Calculated properties

We ran r2SCAN meta-GGA on a pair of substitutional Ti and P atoms on the Ru sublattice of Ru [P63/mmc, no. 194] (96-site cell, d_pair = 2.78 Å, site-to-site distance 2.71 Å, 4 host neighbors in common) and found that its minimum P-Ru distance is 2.56 Å and its displacement of P from the ideal lattice site is 0.14 Å.